Calculated properties

FeMoO3 [R-3]; r2SCAN+U, with HSE06's ε∞; highest Γ-point phonon frequency including LO–TO splitting 652 cm-1